PW6B95-D3(BJ)//ωB97X-D3(BJ) run on reactant complex (RC) for the ligand-exchange reaction Rh(CH2CHCH2)(CO)2 + BH3 → RhH(CO)2 + BH2CH2CHCH2 in the gas phase, multiplicity = 1 (remark: not checked against measurements) finished: enthalpy relative to the separated reactants at 298 K = -48.5 kJ/mol
CCSD(T)//PBE0-D3(BJ) run on gas-phase reaction AgCl → Ag + Cl finished: ΔH_diss(298 K) of the bond = 303.4 kJ/mol
r2SCAN run on AlN in P63mc, threading edge (a-type) dislocation, Burgers vector 1/3⟨11-20⟩, line along [0001], glide plane (1-100), core structure: 5/7 ring, dipole array with cores 18 Å apart (remark: this method missed its lab check; depends a little on where the elastic correction puts the line; microscopy shows another core structure; its two lowest structures tie in other cells; the structures' cores lie at unlike spacings) finished: excess core energy per unit length over the most stable r2SCAN core structure = 0.317 eV/Å
ωB97X-D3(BJ) run on gaseous Ga(OEt)3⁺, doublet, cation of: triethoxogallium finished: Hirshfeld charge q(Ga) = 0.74 e, least positive Hirshfeld charge on one ethoxo ligand = -0.08 e, most positive Hirshfeld charge on one ethoxo ligand = 0.40 e, Ga Hirshfeld spin population = 0.02, lowest Hirshfeld spin population on one ethoxo ligand = 0.00, highest Hirshfeld spin population on one ethoxo ligand = 0.97
transition-state theory on rev-vdW-DF2//r²SCAN+rVV10 run on Mo (110), bare, reaction aniline → NHPh* + H* (by N-H scission), cell footprint 1.12 nm², gas pressure set to 10 Pa (remark: this method missed its lab check on sticking probabilities; assumes that the H is carried off) finished: log10 of the net rate per site in s⁻¹ at 150 °C, ignoring competing reactions = 4.2, log10 of the net rate per site in s⁻¹ at 250 °C, ignoring competing reactions = 4.4, log10 of the net rate per site in s⁻¹ at 350 °C, ignoring competing reactions = 4.3, log10 of the net rate per site in s⁻¹ at 450 °C, ignoring competing reactions = 4.3
ωB97X-D3(BJ) run on the transition state of the gas-phase protolysis CoCp(CO)2 + HCOOH → Co(HCOO)(CO)2 + CpH, singlet path finished: abs(ν_imag) = 496 cm^-1, Hirshfeld fragment charge (first reactant) = 0.43 e
rev-vdW-DF2 on r²SCAN+rVV10 geometries run on one In adatom on free-standing monolayer 1H-MoS2 with a 21.8° pentagon/heptagon tilt grain boundary (Mo-Mo bonded) (remark: not checked against measurements) finished: out-of-plane migration barrier through the layer from the landing site = 3.24 eV
ωB97X-D3(BJ) run on pre-reaction adduct for gas-phase formation of MoO2BrF and SiBr(OSiH3)3 from MoO2Br2 and SiF(OSiH3)3, singlet; second reactant: a molecular model of a fluoride; surface modeled: silica finished: S_rel (298 K, 1 bar, separated reactants as zero) = -181.5 J/(mol K), Hirshfeld fragment charge (first reactant) = 0.04 e
r²SCAN+rVV10 run on a 3-atom Au cluster on bare Si(100), with buckled dimers (p(2×2)) (remark: this method missed its lab check; reactions weren't searched for, so a lower one may exist) finished: ΔE (surface-bond-breaking vs lowest-energy intact configuration) = -0.07 eV
r²SCAN+rVV10//rev-vdW-DF2 run on Al(CH3CH(CH2)CH3)2(Me-amd)* → Al(CH3CH(CH2)CH3)(Me-amd)* + CH3CH(CH2)CH3* on the Al/Ir-terminated IrAl(110) surface, Me-amd: N,N'-dimethylacetamidinate (remark: this method puts whole depositions too far uphill) finished: reaction energy for separately adsorbed reactants and products = -0.59 eV
r2SCAN run on In-Ga-Zn oxide (amorphous, 1:3:6 metal atomic ratio), Zn atom (bonded to 3 O and 1 H; to 4 O without the defect; 1.65 Å from the defect) at an O vacancy holding one H (charge -1; as H on metal; the missing O was bonded to 1 Ga and 2 Zn; nearest metals Ga at 1.5 Å, Zn at 1.7 Å, Zn at 1.8 Å, Zn at 2.7 Å and Ga at 3.3 Å) (remark: such values missed their lab check; a learned potential made the glass; metals trap two of the electrons, and in HSE06 such forms are almost never as stable as charge +1) finished: nuclear quadrupole coupling constant C_Q of ⁶⁷Zn = 18.4 MHz, electric field gradient asymmetry parameter = 0.62
PBEsol ΔSCF on r²SCAN+rVV10 geometries run on bare anatase TiO2(101), surface Ti atom (bonded to 5 O, and to Cl of the adsorbate; 0.6 Å below the adsorbate-free surface's top heavy atom) beside the adsorbed product of the step MoO2Cl2 → MoO2Cl* + Cl*, coverage 0.86 per nm² (remark: its lab check passed, but had no case like this; the product may have lower forms; less sure for a transition metal in a compound) finished: Ti 2p3/2 relative binding energy (substrate line set to zero) = 0.08 eV